- aniline adsorbed on amorphous SiO2 with 4.1 Si-CH3 per nm², coverage 0.69 × 10¹⁴ cm⁻², molecular state: CCSD(T)-corrected RPA+rSE//r2SCAN+rVV10 (remark: not checked against measurements; the cluster correction is less sure than usual; one small patch, and a learned potential made the glass) energy of adsorption, negative when adsorption is favorable -0.72 eV
- AlMe2Cl adsorbed on Si(100)-(2×1), with one OH and one H on each dimer, and every OH on the same side of the row, coverage 0.85 × 10¹⁴ cm⁻², molecular state: ωB97M-V//r2SCAN+rVV10 (remark: not checked against measurements; counts from the monomer, though the vapour can be largely dimers) energy of adsorption, negative when adsorption is favorable -1.66 eV
- CO adsorbate on non-crystalline HfO₂ with an areal density of 6.7 OH groups per nm², coverage 0.84 × 10¹⁴ cm⁻², molecular state: r2SCAN+rVV10 (remark: not checked against measurements; one small patch, and a learned potential made the glass) energy of adsorption, negative when adsorption is favorable -0.48 eV